First-principles data

According to PBEsol, the (110) surface of MgHf2S4 (C2/m) (10.2 Å film) has a N(E) within ~0.2 eV of EF of 0.296 states/eV per atom. At the LAK level, an I dopant on a Cl site (site 1 of 2) in Cs2NiBrCl5 (No. 107) (dopant: I, 20%) shows an absorption edge at α = 10 μm⁻¹ of 1.461 eV, an index of refraction at 193 nm of 1.829 and an extinction coefficient at 193 nm of 0.064. At the r²SCAN+SOC level, niobium shows a N(E) within ~0.4 eV of EF of 1.411 states/eV per atom. According to PBEsol, the Co4Pt3Ni(010) surface (No. 71) (9.3 Å thick layer) has a WF of 5.17 eV. According to rVV10, a Mg dopant on a Cu site (site 1 of 2) in Cu2ZnSnO4 (No. 25) (substituted fraction x = 1/8) (remark: doubtful: the cells may differ in a second way, such as a distortion that only some of them made, so their differences needn't come from the stated change) has a N(E) within ~0.4 eV of EF of 0.263 states/eV per atom. According to PET-OMat-S (machine-learned potential), YScInN3 (Pmmn) has a ΔHf of -1.13 eV/atom. At the HSEsol level, a Ti dopant on a Hf site in LaHf2Pd9 (No. 123) (substituted fraction x = 1/4) shows a N(E) within ~0.4 eV of EF of 0.114 states/eV per atom. At the HISS+SOC level, the LaYSc2O6(110) surface (No. 31) (9.3 Å thick layer) shows a theoretical band gap of 5.05 eV. According to PBEsol+DMFT, a (100) film of V3Ga2 (about 10 Å thick, with In for the outermost Ga) has a largest paramagnetic-state d-shell local moment at long times of 0.692 μ_B, a largest instantaneous d-shell moment m_inst of 2.158 μ_B and a mass enhancement factor of 1.464. According to r2SCAN, the MgGa2Te4(101) surface (No. 121) (10.7 Å thick layer) has an ionisation energy of 5.63 eV. According to evGW@r²SCAN, TeSe3O8 (No. 6) has a median energy of optical transitions of 9.223 eV. At the HSE06 level, IrGaGe2 (Cmcm) (remark: doubtful: it includes the strain energy of another functional's geometry) shows a ΔHf of -0.29 eV/atom. At the r²SCAN-L level, a neutral V-on-Ru antisite in VRuIr6 (P4/mmm) (32-atom cell) shows a N(E) within ~0.4 eV of EF of 0.902 states/eV per atom. According to EAM (force field), AuCu4 (I4/mmm) (remark: doubtful: it relaxed to a cell whose proportions differ from the given one's by over 8%) has an elastic stiffness coefficient c44 of 86.38 GPa, a Hill-averaged Poisson ratio of 0.361, a longitudinal sound velocity vl (polycrystalline) of 4.531 km s⁻¹, a polycrystalline shear wave velocity of 2.113 km s⁻¹ and a Debye characteristic temperature from elastic data of 304.4 K. At the HSE12s+SOC level, an Au dopant on a Cu site (site 4 of 4) in Mo3Cu4Al4 (No. 8) (substituted fraction x = 1/12) shows a N(E) within ~0.4 eV of EF of 0.361 states/eV per atom. At the PBEsol level, Ca2Cu3NiAs4 (No. 115) shows a N(E) within ~0.4 eV of EF of 0.377 states/eV per atom. According to HSE06, Ba2ScSnO6 (No. 225) has a N(E) within ~0.4 eV of EF of 0.587 states/eV per atom. According to PBEsol, neutral antisite Ir on the Sn sublattice in BaIr2GaSn (No. 129) (supercell size: 30 atoms) has a N(E) within ~0.4 eV of EF of 0.545 states/eV per atom. At the r2SCAN level, a Mo dopant on a Pd site in L12 PdCu3 (No. 221) (substituted fraction x = 1/8) shows a N(E) within ~0.4 eV of EF of 0.471 states/eV per atom. At the PBEsol level, Cr8C7P (No. 5) shows a theoretical band gap of 0.00 eV. According to PBEsol+D3(BJ), MgGaAlSe2STe (No. 1) (remark: doubtful) has an electron effective mass m* of 0.24 m_e. At the PBEsol level, a neutral As interstitial in Ga3Al3As2Sb4 (Pmm2) (24-atom cell, from the pure elements) (remark: doubtful) shows a formation energy E_f of 2.03 eV. At the r2SCAN level, a neutral Pt vacancy in Sc2IrPt (Cmmm) (32-atom cell) shows an average outward displacement of the defect's nearest neighbors of -0.060 Å and a maximum atomic displacement in the host lattice of 0.060 Å. At the PBEsol+DMFT level, Ti6ZnAl (Pm-3) shows a largest paramagnetic-state d-shell local moment at long times of 0.216 μ_B, a largest instantaneous d-shell moment m_inst of 1.688 μ_B and a mass enhancement factor of 1.242. At the MS-PBEl level, the Hf3Cu(110) surface (No. 123) (11.0 Å thick layer) shows a WF of 3.83 eV. According to MACE-MPA-0 (machine-learned potential), Mn3Fe2Co3 (No. 25) has an arithmetic mean of the Voigt and Reuss shear moduli of 84.04 GPa, an isotropic Young's modulus in the Voigt–Reuss–Hill (VRH) scheme of 212.8 GPa, a highest Γ-point phonon frequency of the simulation cell of 224.2 cm^-1, an E_mix (ref. Mn3Fe5 and Mn3Co5, both Pmm2) of -8.095 meV/atom, a Hill-averaged Poisson ratio of 0.266 and a longitudinal sound velocity vl (polycrystalline) of 5.495 km s⁻¹. According to HSE06, In8Bi4Se3S (No. 21) has a volume per atom of 27.4 Å3/atom. According to r2SCAN, the PoSe3(001) surface (No. 229) (11.7 Å thick layer) (remark: doubtful: the k-mesh, or the interpolation on it, may be too coarse) has a surface formation energy of 0.12 J/m^2. At the optPBE-vdW level, the (110) surface of TiNi2Ga (P4/mmm) (8.5 Å film) shows a theoretical band gap of 0.00 eV. According to LDA, the YHfP2(11-20) surface (No. 166) (3.8 Å thick layer) has a WF of 3.66 eV. According to PBEsol, the (100) surface of SrAuGa2Sn (Imm2) (8.7 Å film) (remark: doubtful) has a N(E) within ~0.2 eV of EF of 0.536 states/eV per atom. According to PBEsol, a Se dopant on a P site in CeRu2P2 (No. 139) (substituted fraction x = 1/10) has a substitution energy of 1.48 eV.